Computed values

rev-vdW-DF2//r2SCAN+rVV10 gives the reaction Mo(CO)6 → Mo(CO)5* + CO* at a full inhibitor layer of ethanethiol (bound by EtSH → C2H5S* + ½ H2; 5.9 per nm²), less one molecule per cell, on bare Mo(110) surface (supercell area of 1.54 nm²) (remark: not checked against measurements; the inhibitors move aside, over an unknown barrier) a ΔE, separated reactants → adsorbed products of -1.29 eV.

scalar-relativistic CCSD(T) gives an isolated pair of neutral W and Pb atoms (lowest electronic state found, relative to the separate atoms) (remark: not checked against measurements) an energy relative to the separated atoms at R = 0.9 Å of 559.8 eV, an energy relative to the separated atoms at R = 1 Å of 349.3 eV and an energy relative to the separated atoms at R = 1.1 Å of 224.3 eV.

r2SCAN with HSE06 band edges predicts that substitutional Re on the Al site (ReAl) in alpha-aluminum oxide (remark: spin-orbit coupling matters here, and is left out; less sure for a partly filled d or f shell; the host's gap may be too narrow) has a (2+/+) defect level above the top of the valence band of 2.08 eV, a (2+/+) defect level below the bottom of the conduction band of 6.03 eV, a (+/0) defect level above the top of the valence band of 4.80 eV, a donor ionization energy (+/0) of 3.31 eV, an acceptor ionization energy (0/-) of 6.10 eV and a (0/-) defect level below the bottom of the conduction band of 2.01 eV.

DFT (PBEsol) predicts that N segregant at the Ta-terminated Ir(111)/WC-type TaN(0001) coincidence interface (A = 1.02 nm² per solute, coincidence lattice of 16:13 surface meshes, azimuthal rotation 13.9°, TaN strained by 2.7% and 2.7%) (remark: the same calculation in r2SCAN missed its lab check; an idealized interface, with no sites tried inside the TaN; the conductor would break within itself first) has a solute-induced change in the work of separation per solute atom in the Rice-Wang model, solute on the Ir side after fracture (negative = embrittling) of -0.17 eV.

RPBE//r2SCAN+rVV10 gives the reaction HF(g) → HF(surface, split or whole) on hydroxylated anatase TiO<sub>2</sub>(001) with 4.7 singly coordinated OH per nm², after adsorbing 0.8 HF per nm² (cell area 1.28 nm²) (remark: not checked against measurements; a rebuilt layer, which a real surface needn't reach) a mean energy of reaction for building up this coverage from zero of -0.80 eV.

r2SCAN meta-GGA gives O-vacancy defect in a-In-Ga-Zn-O of metal composition In:Ga:Zn = 2:3:1 (atomic) (sample-averaged, E<sub>F</sub> = CBM, ½O<sub>2</sub> reference) (remark: a learned potential made the glass; not checked against measurements) an E<sub>form</sub> (q = +2, most stable site) of 1.90 eV and an E<sub>form</sub> (q = 0, most stable site) of 2.74 eV.

LAK on r2SCAN geometries gives an In atom (bonded to 6 O at 2.11 to 2.34 Å) in a-InGaZnO (In:Ga:Zn = 4:2:3) (quenched structure 4, no defects) (remark: such values missed their lab check, which had only other elements; a learned potential made the glass) a ¹¹⁵In quadrupolar coupling constant C_Q of 91 MHz.

r2SCAN+rVV10 predicts that (cyclopentadienyl)tris(dimethylamido)hafnium adsorbed on a full inhibitor layer of trichloro(propyl)silane (bound by Si(nPr)Cl3 + H* → SiC3H7Cl2* + HCl; 2.6 per nm²), less one molecule per cell, on amorphous Si<sub>3</sub>N<sub>4</sub> surface with 4.3 NH<sub>2</sub> nm⁻² and 4.3 NH nm⁻² (supercell area of 1.16 nm²) (remark: one patch of a glass that a learned potential made; the slab has a lower form) has a shortest adsorbate–surface C–H distance (C of the adsorbate, H of the surface) of 2.49 angstrom, a Hf height of the precursor above the pristine layer's top heavy atom of 2.2 angstrom and a total Bader charge of the adsorbed molecule of 0.00 e.

r2SCAN+rVV10 gives freestanding SnO monolayer with one O vacancy (remark: a further charge may be stable) a lowest-energy charge state for a mid-gap Fermi level of 0.00 e.

rev-vdW-DF2 gives atomic oxygen overlayer on the ruthenium (0001) surface (A = 1.02 nm²) a Φ at 1.0 adsorbates per nm² of 5.34 eV, a mean Bader charge per adsorbate at 1.0 per nm² of -0.87 e, a Φ at 3.9 adsorbates per nm² of 5.46 eV, a mean Bader charge per adsorbate at 3.9 per nm² of -0.88 e, a Φ at 5.9 adsorbates per nm² of 5.80 eV and a mean Bader charge per adsorbate at 5.9 per nm² of -0.83 e.

optB88-vdW//rev-vdW-DF2 gives the reaction 8/3 Ti(CH3)Cl3(g) + 10/3 Al(CH3)3(g) → TiAl2(s) + 5/3 TiCl4(g) + 4/3 Al(CH3)2Cl(g) + 10 CH3(g) (remark: this method missed its lab check, putting depositions too far uphill) a ΔE<sub>elec</sub> of reaction of 16.64 eV, a reaction free energy at 200 °C with each gas at 1 bar of 11.57 eV, a reaction free energy at 300 °C with each gas at 1 bar of 10.67 eV and a reaction free energy at 400 °C with each gas at 1 bar of 9.80 eV.

RPBE//r2SCAN+rVV10 predicts that the reaction AsH2C(CH3)3(g) → AsHC(CH3)3* + H* (dissociative adsorption) at neighbouring atoms of two dimers in one row (bare Si and bare Si) on clean (001) surface of silicon with 2×1 periodicity (surface supercell of 2.36 nm²) (remark: r2SCAN+rVV10 missed its lab check on barriers; the path was followed in a higher electronic state) has a ΔE‡ (from the adsorbed state) of 0.26 eV, a TS energy vs. separated reactants of -0.31 eV and a backward reaction barrier of 0.97 eV.

r2SCAN with a full core hole predicts that an O atom (neighbours In at 2.14 Å (which has 5 O), In at 2.19 Å (6 O), In at 2.23 Å (6 O), In at 2.26 Å (6 O); 2.36 Å from the defect) at an O vacancy (charge +2; the missing O was bonded to 2 In and 1 Ga; nearest metals In at 2.1 Å, Ga at 2.5 Å, In at 2.6 Å, In at 3.2 Å and In at 3.3 Å) in amorphous In-Ga mixed oxide with a molar In-to-Ga ratio of 1:1 (remark: such values missed their lab check; a learned potential made the glass; includes a lasting rearrangement of the glass) has a ΔE<sub>onset</sub> (O K-edge XAS, relative to the same atom without the defect) of 0.14 eV and an O K-edge XAS spectral centroid relative to that of the same atom in the absence of the defect of -0.16 eV.

PBE0-D3(BJ)//ωB97X-D3(BJ) gives the gas-phase ion-pair formation e⁻ + TiF3(OH) → TiF3⁺ + OH⁻ + e⁻ (remark: not checked against measurements) a 0 K thermochemical threshold energy of 12.24 eV.

transition-state theory on optB88-vdW//r2SCAN+rVV10 gives the reaction Ru(EtCp)2 → C14H17Ru* + H* (by C-H scission; Ru(EtCp)2 = bis(ethylcyclopentadienyl)ruthenium) at a full inhibitor layer of 1-octanethiol (bound by OctSH → C8H17S* + ½ H2; 6.1 per nm²) on bare Cu(111) surface (supercell area 1.48 nm², p<sub>gas</sub> = 10 Pa) (remark: not checked against measurements; a structure isn't fully relaxed; a surface atom is drawn up, over an unknown barrier; from a constrained structure, not a true saddle; the final products' energy is unknown; with estimated vibrations) a log10 of the net rate per site in s⁻¹ at 150 °C, ignoring competing reactions of -102.9, a log10 of the net rate per site in s⁻¹ at 250 °C, ignoring competing reactions of -83.4 and a log10 of the net rate per site in s⁻¹ at 350 °C, ignoring competing reactions of -70.0.

r2SCAN meta-GGA gives an O atom (bonded to 1 In and 3 Zn; 3.28 Å from the defect) at an O vacancy (charge +2; the missing O was bonded to 2 In and 2 Zn; nearest metals In at 2.2 Å, Zn at 2.3 Å, Zn at 2.4 Å, In at 2.6 Å and Zn at 3.4 Å) in amorphous In-Zn oxide (In:Zn = 1:2) (remark: not checked against measurements; a learned potential made the glass; includes a lasting rearrangement of the glass; without the cell's charged background, about 0.2 eV higher per unit of positive charge; with the core hole its sign may differ) an O 1s binding energy shift without final-state effects, relative to the O average in the defect-free film of -0.01 eV and an O 1s binding energy shift in the initial-state approximation, relative to the same atom without the defect of 0.28 eV.